Computed values

rhombohedral La8P3Se4F in R-3m, #166; r2SCAN+rVV10; La 5d orbital occupancy per atom: 1.9; lanthanum 5d band centre (filled states only, Fermi level at zero): -2.79 eV; La 4f orbital occupancy per atom: 0.2; lanthanum 4f band centre (filled states only, Fermi level at zero): -2.30 eV; P 3p orbital occupancy per atom: 3.7; phosphorus 3p band centre (filled states only, Fermi level at zero): -2.77 eV
monoclinic RbNaRu2O8 in P2/c, #13; r2SCAN; Rb 4p orbital occupancy per atom: 6.0; normalized first moment of the occupied Rb 4p projected density of states about the VBM: -10.03 eV; Ru 4d orbital occupancy per atom: 5.2; normalized first moment of the occupied Ru 4d projected density of states about the VBM: -6.83 eV; O 2p orbital occupancy per atom: 4.7; normalized first moment of the occupied O 2p projected density of states about the VBM: -4.09 eV
monoclinic ZnTiV(PO4)3 in Cc, #9; r2SCAN+U; P 3p orbital occupancy per atom: 1.0; normalized first moment of the occupied P 3p projected density of states about the VBM: -7.14 eV; O 2p orbital occupancy per atom: 5.0; normalized first moment of the occupied O 2p projected density of states about the VBM: -4.92 eV
orthorhombic CaMg5Ag2 in Immm, #71; r2SCAN; Ag 4d orbital occupancy per atom: 9.9; silver 4d band centre (filled states only, Fermi level at zero): -5.42 eV
tetragonal Pd6SbTe2 in I4mm, #107; r2SCAN; Pd 4d orbital occupancy per atom: 9.3; palladium 4d band centre (filled states only, Fermi level at zero): -3.09 eV; Sb 5s orbital occupancy per atom: 1.6; antimony 5s band centre (filled states only, Fermi level at zero): -10.23 eV; Sb 5p orbital occupancy per atom: 3.2; antimony 5p band centre (filled states only, Fermi level at zero): -4.80 eV
orthorhombic InAlO3 in Pnma, #62; r2SCAN; In 5s orbital occupancy per atom: 0.5; normalized first moment of the occupied In 5s projected density of states about the VBM: -4.75 eV; In 5p orbital occupancy per atom: 0.7; normalized first moment of the occupied In 5p projected density of states about the VBM: -3.04 eV; Al 3p orbital occupancy per atom: 0.7; normalized first moment of the occupied Al 3p projected density of states about the VBM: -3.75 eV
orthorhombic C2H6O2S in Cmcm, #63; r2SCAN+rVV10; S 3p orbital occupancy per atom: 1.6; normalized first moment of the occupied S 3p projected density of states about the VBM: -5.38 eV
trigonal HgFePuO6 in P-31c, #163; r2SCAN+U; Hg 5d orbital occupancy per atom: 9.9; normalized first moment of the occupied Hg 5d projected density of states about the VBM: -4.89 eV; Fe 3d orbital occupancy per atom: 5.6; normalized first moment of the occupied Fe 3d projected density of states about the VBM: -5.67 eV; Pu 6d orbital occupancy per atom: 1.6; normalized first moment of the occupied Pu 6d projected density of states about the VBM: -3.99 eV